Calculated properties

| crystal | symmetry | case | method | result |
|---|---|---|---|---|
| trigonal ordered Zn0.5Hg0.5S | P3m1, trigonal | pressure: 2 GPa | DFT (r2SCAN) | lattice constant a 3.924 Å; lattice constant c 6.598 Å; density 6.229 g/cm³; mean distance to the nearest neighbour 2.366 Å; mean distance from the Zn site to its 4 nearest neighbours 2.352 Å |
| TiNbMo3Al3 | Pmm2 | - | DFT (r2SCAN) | density 6.729 g/cm³; mean distance to the nearest neighbour 2.704 Å; lattice constant a 3.381 Å; lattice constant b 4.277 Å; lattice constant c 8.696 Å; mean distance from the Mo site to its 14 nearest neighbours 2.924 Å |